[r2SCAN+rVV10] clean TiN(100) surface, reaction [C7H6O]* + Ru(tmm)(CO)3 → [C7H6O]Ru(tmm)(CO)2* + CO (Ru(tmm)(CO)3 = tricarbonyl(trimethylenemethane)ruthenium) at a full inhibitor layer of benzaldehyde (bound by benzaldehyde → benzaldehyde*; 2.2 per nm²), in-plane cell area 1.78 nm² (remark: an unconfirmed saddle; other bonds change too): reacting Ru···O separation at the transition state = 2.64 angstrom, reacting Ru···C separation at the transition state = 2.60 angstrom
[r2SCAN+rVV10] bare Cu(111), reaction [CHO2]* + Ru(tmm)(CO)3 → [CHO2]Ru(tmm)(CO)2* + CO (Ru(tmm)(CO)3 = tricarbonyl(trimethylenemethane)ruthenium) at a full inhibitor layer of HCOOH (bound by HCOOH → CHO2* + ½ H2; 6.7 per nm²), 1.48 nm² cell (remark: an unconfirmed saddle): reacting Ru···O separation at the transition state = 2.59 angstrom, reacting Ru···C separation at the transition state = 2.65 angstrom
[r2SCAN+rVV10] amorphous SiO2 with 4.1 OH/nm², reaction RuCpEt(CO)2 → Ru(C5H5)Et(CO)* + CO (RuCpEt(CO)2 = dicarbonyl(cyclopentadienyl)(ethyl)ruthenium) at a full inhibitor layer of acetic acid (bound by AcOH + OH* → C2H3O2* + H2O; 3.4 per nm²), less one molecule per cell,, in-plane cell area 1.45 nm² (remark: an unconfirmed saddle; one patch of a glass that a learned potential made; the slab has a lower form): reacting Ru···O separation at the transition state = 2.96 angstrom, reacting Ru···C separation at the transition state = 2.90 angstrom
[r2SCAN+rVV10] clean, unfunctionalized surface of amorphous HfO2, reaction Ru(tmm)(CO)3 → Ru(tmm)(CO)2* + CO (Ru(tmm)(CO)3 = tricarbonyl(trimethylenemethane)ruthenium) at a full inhibitor layer of aniline (bound by aniline → C6H6N* + H*; 1.7 per nm²), in-plane cell area 1.19 nm² (remark: an unconfirmed saddle; one patch of a glass that a learned potential made): reacting Ru···O separation at the transition state = 2.64 angstrom, reacting Ru···C separation at the transition state = 2.59 angstrom
[r2SCAN+rVV10] bare Ru(0001) slab, reaction [C6H5O]* + Ru(tmm)(CO)3 → [C6H5O]Ru(tmm)(CO)2* + CO (Ru(tmm)(CO)3 = tricarbonyl(trimethylenemethane)ruthenium) at a full inhibitor layer of phenol (bound by phenol → C6H5O* + ½ H2; 2.5 per nm²), in-plane cell area 1.57 nm²: reacting Ru···O separation at the transition state = 3.04 angstrom, reacting Ru···C separation at the transition state = 2.94 angstrom